Calculated properties

| Compound | Symmetry | Functional | Remark | Result |
|---|---|---|---|---|
| calcium magnesium nitride | P-3m1 | r²SCAN | without LO-TO splitting | highest zone-center phonon 521 cm-1 |
| GaAl4As4P | R3m | GGA-PBEsol | - | lowest optical phonon at the zone centre (negative if imaginary) 50.79 cm⁻¹ |